(0 1 1)-oriented SrSbF5 surface (Pbcm, orthorhombic), terminated by F over 2 F; DFT (r2SCAN); unoccupied surface-state depth (E_c − E_ss) 1.00 eV; mean tensile surface stress (τ_11 + τ_22)/2 0.8 N/m
Ba3Ca2Si2N6 (C2/c), (110) surface, ending in N over Ba; DFT (r2SCAN); unoccupied surface-state depth (E_c − E_ss) 0.87 eV; mean tensile surface stress (τ_11 + τ_22)/2 0.7 N/m
BiCrO3 (Pnma), (001) surface, ending in 2 O over O; r2SCAN+U; unoccupied surface-state depth (E_c − E_ss) 0.91 eV; mean tensile surface stress (τ_11 + τ_22)/2 0.8 N/m
perovskite YTiO3 (Pnma), (001) surface, ending in 2 O over O; DFT (r2SCAN); unoccupied surface-state depth (E_c − E_ss) 0.11 eV; mean tensile surface stress (τ_11 + τ_22)/2 2.8 N/m
(1 1 1)-oriented FeBiCa2O6 surface (C2/m, monoclinic), terminated by O over O and O; r2SCAN+U; unoccupied surface-state depth (E_c − E_ss) 0.79 eV; mean tensile surface stress (τ_11 + τ_22)/2 0.7 N/m
(0 0 1)-oriented X2-LSO surface, terminated by Lu over O and O; DFT (r2SCAN); unoccupied surface-state depth (E_c − E_ss) 0.49 eV; mean tensile surface stress (τ_11 + τ_22)/2 -0.2 N/m
Sr2CaBi2 (P-3m1), (10-10) surface, ending in half a plane of Ca over SrBi; r2SCAN+rVV10; unoccupied surface-state depth (E_c − E_ss) 0.21 eV; mean tensile surface stress (τ_11 + τ_22)/2 0.4 N/m
(0001)-oriented V2MnAg2BaO8 surface (P-3, trigonal), terminated by half a plane of Ba over O; r2SCAN+U; unoccupied surface-state depth (E_c − E_ss) 0.23 eV; mean tensile surface stress (τ_11 + τ_22)/2 0.5 N/m
(1 1 0)-oriented beta-Al2Ca3N4 surface, terminated by Ca over N; DFT (r2SCAN); unoccupied surface-state depth (E_c − E_ss) 0.95 eV; mean tensile surface stress (τ_11 + τ_22)/2 1.4 N/m
Ag2TiO3 (silver titanate) (C2/c, monoclinic), (1 1 0) facet, terminated by half a plane of Ag over O; DFT (r2SCAN); unoccupied surface-state depth (E_c − E_ss) 0.24 eV; mean tensile surface stress (τ_11 + τ_22)/2 0.2 N/m
(1 1 0)-oriented VMg4O5 surface (I4/m, tetragonal), terminated by half a plane of VO over MgO; r2SCAN+U; unoccupied surface-state depth (E_c − E_ss) 1.76 eV; mean tensile surface stress (τ_11 + τ_22)/2 1.7 N/m
bodieite (Bi2SO10Te2), (1 0 0) facet, terminated by O over O and Bi; DFT (r2SCAN); unoccupied surface-state depth (E_c − E_ss) 0.42 eV; mean tensile surface stress (τ_11 + τ_22)/2 -0.2 N/m
CuAu-ordered GaAlAs2 (P-4m2), (001) surface, ending in half a plane of Ga over As; DFT (r2SCAN); unoccupied surface-state depth (E_c − E_ss) 0.42 eV; mean tensile surface stress (τ_11 + τ_22)/2 0.0 N/m
(11-20)-oriented wurtzite aluminum antimonide surface (P6_3mc, hexagonal), terminated by AlSb over AlSb; r2SCAN+rVV10; unoccupied surface-state depth (E_c − E_ss) 0.28 eV; mean tensile surface stress (τ_11 + τ_22)/2 0.5 N/m
(1 0 0)-oriented AgDySe2 surface (I4_1md, tetragonal), terminated by AgDySe2 over AgDySe2; DFT (r2SCAN) (remark: 4f levels left out); unoccupied surface-state depth (E_c − E_ss) 0.16 eV; mean tensile surface stress (τ_11 + τ_22)/2 1.6 N/m
(01-12)-oriented rhombohedral cobalt hexafluorozirconate surface, terminated by half a plane of F over 2 F and CoZr; r2SCAN+U; unoccupied surface-state depth (E_c − E_ss) 0.31 eV; mean tensile surface stress (τ_11 + τ_22)/2 0.1 N/m
(10-10)-oriented wurtzite boron phosphide surface, terminated by BP over BP; DFT (r2SCAN); unoccupied surface-state depth (E_c − E_ss) 0.73 eV; mean tensile surface stress (τ_11 + τ_22)/2 -0.8 N/m
(1 0 -1)-oriented CrAlLa3S7 surface (P2_1, monoclinic), terminated by 0.5 S (out of LaS) over half a plane of Cr, S, S, LaS0.5 (out of LaS) and LaS; DFT (r2SCAN); unoccupied surface-state depth (E_c − E_ss) 0.14 eV; mean tensile surface stress (τ_11 + τ_22)/2 0.2 N/m
Tl4Si5O12 (C2/c), (11-1) surface, ending in Tl (out of TlSi) over O, O, 2 O, Si (out of TlSi) and Tl; DFT (r2SCAN); unoccupied surface-state depth (E_c − E_ss) 0.20 eV; mean tensile surface stress (τ_11 + τ_22)/2 0.0 N/m
(1 1 1)-oriented TaMnBa4O8 surface (Cmmm, orthorhombic), terminated by O over 2 Ba; r2SCAN+U; unoccupied surface-state depth (E_c − E_ss) 0.28 eV; mean tensile surface stress (τ_11 + τ_22)/2 1.9 N/m
(0 1 0)-oriented NiCuF4 surface (P2_1/c, monoclinic), terminated by 2 F over CuNi; r2SCAN+U; unoccupied surface-state depth (E_c − E_ss) 0.32 eV; mean tensile surface stress (τ_11 + τ_22)/2 2.1 N/m
(0 1 1)-oriented monoclinic iron(III) niobate surface (P2/c, monoclinic), terminated by O over Fe; r2SCAN+U; unoccupied surface-state depth (E_c − E_ss) 0.28 eV; mean tensile surface stress (τ_11 + τ_22)/2 0.3 N/m
(0 0 1)-oriented FeMnSi2O6 surface (C2/c, monoclinic), terminated by O over O and O; r2SCAN+U; unoccupied surface-state depth (E_c − E_ss) 0.52 eV; mean tensile surface stress (τ_11 + τ_22)/2 3.4 N/m
(1 1 0)-oriented α-selenium dioxide surface, terminated by half a plane of O over Se; r2SCAN+rVV10; unoccupied surface-state depth (E_c − E_ss) 0.97 eV; mean tensile surface stress (τ_11 + τ_22)/2 0.5 N/m